Calculated properties

reaction Ru(chd)(CO)3* → Ru(cyclo[CH2CHCHCHCHCH])(CO)3* + H* on Ru(10-15) precovered with 5.9 O per nm², 1.69 nm² cell, chd: 1,3-cyclohexadiene; harmonic transition-state theory on RPBE//rev-vdW-DF2 (remark: the layer rearranges into a higher form than its reference, and a lower one may exist; the search may have missed a lower arrangement of the layer; may be too fast, as any rise to the separated fragments isn't counted); log10 of the probability of reaction per impinging gas molecule at 300 °C, provided the layer does not block it: -20.5
gaseous 4-FC6H4NH2, name: 4-fluoroaniline; binary-encounter-Bethe (BEB) theory on G0W0 levels//ωB97X-D3(BJ) (remark: not checked against measurements); total electron-impact ionization cross section at 70 eV: 16.9 Å²; total electron-impact ionization cross section at 100 eV: 16.7 Å²; total electron-impact ionization cross section at 200 eV: 13.6 Å²; total electron-impact ionization cross section at 500 eV: 8.12 Å²; total electron-impact ionization cross section at 1000 eV: 4.96 Å²
CH<sub>3</sub>CHCH<sub>2</sub>* → CH<sub>3</sub>CHCH* + H* on Al/Cu-terminated θ-CuAl<sub>2</sub>(101); r²SCAN+rVV10//rev-vdW-DF2 (remark: not checked against measurements); surface reaction energy ΔE, each adsorbate in its own cell: -0.48 eV
RhCl(PF₃)₂* → Rh(PF₃)₂* + Cl* on Rh(211) precovered with 11.2 B/nm², 1.78 nm² cell; harmonic transition-state theory on r²SCAN+rVV10//rev-vdW-DF2 (remark: the same calculation in rev-vdW-DF2 missed its lab check on clean surfaces' barriers; the surface itself rearranges; only an estimate, as no saddle converged; the slab's lower magnetic state isn't used; may be too fast, as any rise to the separated fragments isn't counted); log10 of the probability of reaction per surface impingement from the gas at 300 °C: 0.0
β-ZrF<sub>4</sub>(100) with one extra ZrF<sub>4</sub> unit, reaction Zr* + 4 F* + 3 HI(g) → ZrFI3(g) + 3 HF(g) at the added Zr atom (originally bonded to 6 F), 1.54 nm² cell; rev-vdW-DF2//r²SCAN+rVV10 (remark: r2SCAN+rVV10 missed its lab check on which materials etch); overall reaction energy per atom removed: 2.37 eV
clean GaN(10-10), O atom (bonded to H and C; donating an H bond to N) of intact adsorbed acetylacetone (enol), coverage 1.01 per nm²; HSE06 ΔSCF on r²SCAN+rVV10 geometries (remark: its lab check passed, but had no case like this; at best metastable, as a reacted form is lower); O 1s BE (vs. E<sub>vac</sub> of the adsorbate-free surface, one-point calibration to experiment): 536.49 eV
ScAl (space group Pm-3m), free-standing 1.43 nm thick (110) film, 6 atomic layers; RPBE on rescaled r²SCAN geometries (remark: not checked against measurements); formation energy per atom relative to the parent bulk crystal at 0 K: 0.196 eV/atom; excess energy normalized by the nominal surface area at 0 K: 1.15 J/m²
intact O<sub>2</sub> molecule in the interstitial space of amorphous In–Ga–Zn oxide (In/Ga/Zn = 2/1/3), at a site beside a void where it rests at charge 0 as a triplet O2 molecule, with O bonded to Zn at 2.36 Å, Zn at 2.43 Å, and O bonded to Zn at 2.20 Å; DD-PBE0 (remark: a learned potential made the glass; not checked against measurements, and a related check on crystals missed; one site in one model; includes a lasting rearrangement of the glass); charge-state transition level (−/2−) under the CBM: 1.44 eV